DFT results

orthorhombic Na$_{2}$AgAs (Cmcm, #63), holes | r²SCAN+SOC (remark: The undoped crystal's own electrons and holes change the coefficient by 10 μV/K or more up to 10¹⁸ per cm³ at 900 K, and the second set's often at heavier doping and lower temperature too. Those values hang on the gap, and on giving electrons and holes the same relaxation time. r2SCAN usually makes a gap too narrow. HSE06 gives these bands a gap of 1.22 eV) | thermopower at 300 K for a doping level of 1e+18 cm⁻³ 549 μV K⁻¹ | thermopower at 300 K for a doping level of 1e+19 cm⁻³ 356 μV K⁻¹ | thermopower at 300 K for a doping level of 1e+20 cm⁻³ 185 μV K⁻¹ | thermopower at 300 K for a doping level of 1e+21 cm⁻³ 49 μV K⁻¹
tetragonal ordered Ba$_{0.8}$Sr$_{0.2}$SnO$_{3}$ (P4/mmm, #123), conduction electrons | r²SCAN+SOC | thermopower at 300 K for a doping level of 1e+18 cm⁻³ -290 μV K⁻¹ | thermopower at 300 K for a doping level of 1e+19 cm⁻³ -118 μV K⁻¹ | thermopower at 300 K for a doping level of 1e+20 cm⁻³ -24 μV K⁻¹
IrPTe (P213), electrons | HSE06+SOC | thermopower at 300 K for a doping level of 1e+18 cm⁻³ -437 μV K⁻¹ | thermopower at 300 K for a doping level of 1e+19 cm⁻³ -244 μV K⁻¹ | thermopower at 300 K for a doping level of 1e+20 cm⁻³ -88 μV K⁻¹ | thermopower at 300 K for a doping level of 1e+21 cm⁻³ -29 μV K⁻¹
orthorhombic TiPtSi (Pnma, #62), holes | r²SCAN+SOC (remark: The undoped crystal's own electrons and holes change the coefficient by 10 μV/K or more up to 10²¹ per cm³ at 300 K, up to 10²¹ at 600 K and up to 10²¹ at 900 K, and the second set's often at heavier doping and lower temperature too. Those values hang on the overlap, and on giving electrons and holes the same relaxation time. HSE06 gives these bands no gap) | thermopower at 300 K for a doping level of 1e+18 cm⁻³ 32 μV K⁻¹ | thermopower at 300 K for a doping level of 1e+19 cm⁻³ 33 μV K⁻¹ | thermopower at 300 K for a doping level of 1e+20 cm⁻³ 43 μV K⁻¹ | thermopower at 300 K for a doping level of 1e+21 cm⁻³ 51 μV K⁻¹